DFT results

* Bi2 O2 Se3 Sr2 in C2/m, As on the Se site (AsSe) (10-fold site), 1 in every 9 substituted: PBEsol+D3(BJ) (remark: doubtful: it includes the strain energy of another functional's geometry) substitutional energy 1.9 eV
* β′-Mg₉Si₅, Li on the Mg site (LiMg) (4-fold site), 1 in every 18 substituted: DFT-HSE06 substitutional energy 0.1 eV
* MgMoN2 in P63/mmc, Sn substituting for Mg, 1 in 8: DFT-PBEsol substitutional energy 5.5 eV
* Al4 C1 O4 in Cmc2₁, Se on the C site (SeC), 1 in every 6 substituted: DFT-PBEsol substitutional energy 3.6 eV
* Pd₉Au₂Zn intermetallic in P4/mmm, Li on the Pd site (LiPd) (site 1 of 4), 1 in every 18 substituted: PET-OMat-S (machine-learned potential) substitutional energy -1.0 eV
* As4 B1 Ga1 In2 in Pm, Te on the As site (TeAs) (site 7 of 8), 1 in every 16 substituted: DFT-HSE06 (remark: doubtful) substitutional energy 0.7 eV
* BaPt₄In₆ intermetallic in P6̄m2, Pb on the In site (PbIn) (12-fold site), 1 in every 18 substituted: DFT-r2SCAN substitutional energy 0.6 eV
* kesterite-type Cu₂ZnSnSe₄, Cl on the Se site (ClSe), 1 in every 20 substituted: DFT-HSE06 (remark: doubtful) substitutional energy 0.5 eV
* Sc₂RuBi intermetallic in P4/mmm, Hf on the Sc site (HfSc), 1 in every 16 substituted: r2SCAN+rVV10 (remark: doubtful: it includes the strain energy of another functional's geometry) substitutional energy 0.5 eV
* fluorite-type PtSn₂, Al on the Sn site (AlSn), 1 in every 16 substituted: r2SCAN+SOC (remark: doubtful: it includes the strain energy of another functional's geometry) substitutional energy -0.8 eV
* Ga2Te5 in I4/m, Hf substituting for Ga, 1 in 8: DFT-r2SCAN substitutional energy 0.2 eV
* Pb2 S2 Se1 Sn1 in P3̄m1, As on the Se site (AsSe), 1 in every 4 substituted: vdW-DF2 (remark: doubtful: it includes the strain energy of another functional's geometry) substitutional energy 1.9 eV
* SnGe₅ (tin germanide) in P1, Bi on the Sn site (BiSn) (site 2 of 2), 1 in every 6 substituted: DFT (LDA) (remark: doubtful: it includes the strain energy of another functional's geometry) substitutional energy 1.0 eV
* Ti₃Sn intermetallic in Pm3̄m, Si on the Ti site (SiTi), 1 in every 24 substituted: DFT-r2SCAN substitutional energy -0.2 eV
* LaZrNO2 in Pnma, S substituting for N, 1 in 8: PET-OMat-S (machine-learned potential) substitutional energy 0.2 eV
* Ti₃Pt intermetallic in Pm3̄n, Lu on the Pt site (LuPt), 1 in every 8 substituted: SevenNet-0 (machine-learned potential) substitutional energy 4.1 eV
* CaGa2As2 in P63/mmc, Hg substituting for Ga, 1 in 28: MACE-MPA-0+D3(BJ) (machine-learned potential) substitutional energy 1.1 eV
* spinel GeCu₂O₄, Si on the Ge site (SiGe), 1 in every 4 substituted: DFT-HSE06 substitutional energy -3.3 eV
* Hf₃Zr₃FeBi₂ intermetallic in P31m, Na on the Zr site (NaZr), 1 in every 9 substituted: DFT-r2SCAN substitutional energy 1.2 eV
* Al6P2As3Sb in P3m1, Te substituting for As (site 3 of 3), 1 in 12: DFT-r2SCAN substitutional energy 1.5 eV
* Ba₅Ag₂Sn intermetallic in Fmmm, Zn on the Ag site (ZnAg), 1 in every 8 substituted: DFT-HSE06 substitutional energy 0.2 eV
* C11b Ti₂Pd, In on the Ti site (InTi), 1 in every 18 substituted: DFT-r2SCAN substitutional energy 0.2 eV
* Au₃CuIn₂ intermetallic in P4mm, Pb on the In site (PbIn) (next to 6 Au and 4 Cu), 1 in every 8 substituted: DFT-PBEsol substitutional energy 0.7 eV
* ScVO₄ (scandium vanadium oxide) in C2/c, Ge on the vanadium site (Ge(V)), 1 in every 4 substituted: DFT-PBEsol substitutional energy 4.3 eV
* In5 Sb3 Sn1 Te1 in P1, Ge on the In site (GeIn) (site 5 of 5), 1 in every 15 substituted: DFT-PBEsol substitutional energy 1.0 eV
* ScPdCuSn intermetallic in F4̄3m, Al on the Sn site (AlSn), 1 in every 8 substituted: r2SCAN+rVV10 substitutional energy -0.2 eV
* Ti₄VAl₂C₃ (titanium vanadium aluminum carbide) in R3̄m, Cl on the C site (Cl(C)) (next to 3 Ti and 3 V), 1 in every 12 substituted: DFT-r2SCAN substitutional energy 2.6 eV
* Pd₂AuSnSb (palladium gold tin antimonide) in P3m1, Al on the Sn site (AlSn), 1 in every 6 substituted: mBEEF (remark: doubtful: it includes the strain energy of another functional's geometry) substitutional energy -1.0 eV
* ZnAl₂O₄ spinel in Fd3̄m, Be on the Zn site (BeZn), 1 in every 8 substituted: DFT-HSE06 (remark: doubtful: it includes the strain energy of another functional's geometry) substitutional energy -1.7 eV
* LiNbO3-type MgTiO3 in R3c, Ge substituting for Mg, 1 in 8: DFT-r2SCAN substitutional energy 5.3 eV
* Br2 Nb1 O1, In on the Nb site (InNb) in a sheet, 1 in every 8 substituted: DFT (LDA) (remark: doubtful: it includes the strain energy of another functional's geometry) substitutional energy 2.9 eV
* chalcopyrite CdGeP2 in I-42d, N substituting for P, 1 in 16: DFT-PBEsol substitutional energy 0.9 eV